Within DFT (PBEsol), NbGaF₆ [R3̄, No. 148] is found to have a lattice constant a of 6.286 Å and a lattice constant c of 15.61 Å.

Within DFT (r2SCAN), Sr₂AlGeAs [P1̄, No. 2] is found to have a lattice constant a of 4.283 Å, a lattice constant b of 7.671 Å and a lattice constant c of 9.499 Å.